Calculated properties

Formula & Symmetry & System & Theory & Remark & Result \\
\hline
substitutional Cl on the O site in amorphous Ga-Zn-O (Ga:Zn = 1:1) & - & O site originally coordinated by two Ga at 1.84 and 1.89 Å and one Zn at 1.91 Å & r²SCAN & a learned potential made the glass; not checked against measurements; one site in one model; in a larger cell the conduction band may take its electrons; includes a lasting rearrangement of the glass & transition level below conduction band (+1/-1) -0.17 eV \\
polar orthorhombic (Pca21) HfO2 with Ca on 6.25% of the cation sites and compensating vacancies on 3.12% of the O sites & - & (001) film at 0% biaxial strain, one quasi-random Hf30Ca2O62 cell & r2SCAN+rVV10 & - & mean Born effective charge of Ca 2.54 e; mean Born effective charge of Hf 5.14 e; mean Born effective charge of O -2.57 e \\
free-standing monolayer 1H-MoS2 with Nb in place of one Mo & - & 2D periodic supercell with 81 atoms & r2SCAN+rVV10 & - & highest filled level relative to the vacuum -6.12 eV; lowest empty level relative to the vacuum -5.98 eV \\
S substituting for Al at the coincidence interface of Al-terminated θ-CuAl2(001) with O-terminated α-quartz SiO2(0001) & - & interfacial solute density of one atom per 1.08 nm², 3:5 surface cells in coincidence at 15°, SiO2 side strained by 3.5% and -0.4% & GGA-PBEsol & the same calculation in r2SCAN missed its lab check; an idealized interface, with no sites tried inside the SiO2; the partner has distorted; the fracture surfaces are metastable; the conductor would break within itself first; the bare oxygen-rich face may have a lower form & Rice-Wang change in the work of separation per solute atom (negative if embrittling) (solute on the CuAl2 fracture surface) -0.15 eV \\
amorphous HfO2 surface with an OH density of 6.7 nm⁻² & - & reaction O-H* + HfCp2Me2 → O-Hf(C5H5)2Me* + CH4 (HfCp2Me2 = bis(cyclopentadienyl)dimethylhafnium) at a full inhibitor layer of butanethiol (bound by BuSH + OH* → C4H9S* + H2O; 3.3 per nm²), less one molecule per cell,, 10 Pa gas pressure, 1.19 nm² cell & transition-state theory on optB88-vdW//r2SCAN+rVV10 & not checked against measurements; from a constrained structure, not a true saddle; one patch of a glass that a learned potential made; the top may be a constrained point on the way into the layer; with estimated vibrations & Arrhenius activation energy of the reaction from the adsorbed state (250 °C) 0.44 eV; log10 of the rate constant of the reaction from the adsorbed state in s⁻¹ (250 °C) 7.1; log10 of the reverse rate constant in s⁻¹ (250 °C) -11.8; log10 of the reaction probability per collision (250 °C) -1.8 \\
amorphous SiO2 with one OH group per six Si atoms (Si36O75H6 model) & - & reaction Si-O + H2 → Si-H + H-O of one molecule with one Si-O bond, scission of one 1.63 Å bond chosen for its low-energy product, with 4 O around the attacked silicon and 2 Si subtending 125° at the leaving oxygen & r2SCAN+rVV10 & barely checked against measurements; the glass is a bond-switching model; probably about 0.2 eV too low, to judge by coupled cluster on molecules & transition-state energy (relative to the free gas and the empty glass) 2.51 eV; activation barrier (from the molecule's lowest state beside the bond) 2.33 eV \\
amorphous Ga-Zn oxide (Ga:Zn = 2:1) & - & Ga atom (bonded to 4 O; 3.55 Å from the defect) at an O vacancy holding one H (charge -1; as H on metal; the missing O was bonded to 3 Ga; nearest metals Ga at 1.9 Å, Ga at 1.9 Å, Ga at 2.3 Å, Zn at 3.2 Å and Ga at 3.3 Å) & r²SCAN & such values missed their lab check; a learned potential made the glass; metals trap two of the electrons, and in HSE06 such forms are almost never as stable as charge +1 & quadrupole coupling C_Q of ⁷¹Ga 21.9 MHz; field-gradient asymmetry η 0.28 \\
borophosphosilicate glass with three B and two P to 14 Si (modelled as Si28B6P4O75) & - & reaction P=O + H2O → P(OH)-OH of one molecule with one P=O bond, at one 1.45 Å bond picked for a low transition state, with the attacked P bonded to 4 O, and the double bond's O to 1 P & PBE0-D3(BJ) on r2SCAN+rVV10 geometries & the glass is a bond-switching model & calculated gap of the cell at Γ (before the molecule comes) 7.73 eV; calculated gap of the cell at Γ (with the molecule beside it, before it reacts) 7.60 eV; calculated gap of the cell at Γ (in the product) 7.76 eV \\
the gas-phase dissociative ionization e⁻ + ZnMe(NSi2H6) → ZnMe⁺ + NSi2H6 + 2 e⁻ & - & - & CCSD(T)//ωB97X-D3(BJ) & not checked against measurements & thermochemical threshold energy at 0 K 11.57 eV \\
bare TiN(100) slab & - & reaction RuO4 → RuO3* + O* at a full inhibitor layer of CF3COOH (bound by CF3COOH → C2O2F3* + ½ H2; 5.6 per nm²), slab cell with a surface area of 1.78 nm² & rev-vdW-DF2//r2SCAN+rVV10 & not checked against measurements; other bonds change too; the inhibitors move aside, over an unknown barrier; the top may be a constrained point on the way into the layer & transition-state energy (relative to the separated reactants) 2.37 eV; shift of the transition-state energy by the inhibitor (inhibited less uninhibited surface, each at its best site) 7.99 eV \\
amorphous SiO2 surface with an OH density of 4.1 nm⁻² & - & reaction O-[C3H9Si]* + HfCpCl3 → O-Hf(C5H5)Cl2* + [C3H9Si]Cl (HfCpCl3 = trichloro(cyclopentadienyl)hafnium) at a full inhibitor layer of (dimethylamino)trimethylsilane (bound by SiMe3(NMe2) + H* → SiC3H9* + C2H7N; 2.8 per nm²), slab cell with a surface area of 1.45 nm² & ωB97M-V//r2SCAN+rVV10 & not checked against measurements; one patch of a glass that a learned potential made; the slab has a lower form & transition-state energy (relative to the separated reactants) 1.17 eV; activation barrier (from the adsorbed state) 1.85 eV; reaction energy (from the separated reactants to the adsorbed products) -0.14 eV; reaction energy (from the separated reactants to the separated products) 0.20 eV \\
BN & F-43m & Zn on B's site & HSE & this charge state isn't settled & distance from the Zn atom to its nearest neighbour, N (charge +1) 1.80 Å; displacement of the Zn atom from the lattice site (charge +1) 0.03 Å; distance from the Zn atom to its nearest neighbour, N (charge -1) 1.81 Å; displacement of the Zn atom from the lattice site (charge -1) 0.00 Å \\